According to r2SCAN+rVV10, initially bare rutile TiO2(110), after replacing 7.8 O per nm² by S (A = 1.15 nm² per surface cell) (remark: from a provisional projection; sensitive to the slab's thickness) has a bond-averaged S-Ti ICOHP for added S atoms with Ti coordination number 3 of -3.11 eV and an avg. S-Ti bond order from ICOBI, added S on 3 Ti of 0.65.